{"formula": "BaGa", "sg": "I4/mmm, no. 139", "case": "neutral interstitial C (Cᵢ), 64 atoms per supercell", "xc": "r2SCAN+SOC", "density of states within about 0.4 eV of the Fermi energy [states/eV per atom]": 0.668}
{"formula": "Mn₃CdGe₂", "sg": "P6/mmm, no. 191", "xc": "r2SCAN+rVV10", "net magnetization [μ_B/atom]": 1.5}
{"formula": "NiCuAl", "sg": "I4mm, no. 107", "case": "neutral interstitial N (Nᵢ), relative to the pure elements, supercell of 27 atoms", "xc": "PET-MAD-S 1.6 (machine-learned potential)", "formation enthalpy [eV]": 1.4}
{"formula": "Pt₅In", "sg": "Cmmm, no. 65", "xc": "DFT (PBEsol)", "mean atomic volume [Å³/atom]": 16}
{"formula": "TiCoAl2", "sg": "R-3m", "case": "(11-20) surface, 4.1 Å film", "xc": "HSE06 hybrid DFT", "remark": "doubtful: it includes the strain energy of another functional's geometry", "surface energy per unit area [J m-2]": 1.6}
{"formula": "MoIrCo3Ni3", "sg": "P-4m2", "case": "neutral Ir-on-Ni antisite (next to 4 Co, 4 Ir and 4 Ni), 32-atom cell, from the pure elements", "xc": "r2SCAN+rVV10", "formation enthalpy [eV]": -0.1}
{"formula": "SnGe₃(110) slab", "sg": "Imm2, no. 44", "case": "11.9 Å layer with hydrogen surface passivation", "xc": "HSE06 hybrid DFT", "calculated minimum direct energy gap [eV]": 1.067}
{"formula": "TiPd₂", "sg": "I4/mmm, no. 139", "xc": "DFT-LDA", "density of states within about 0.4 eV of the Fermi energy [states/eV per atom]": 0.633}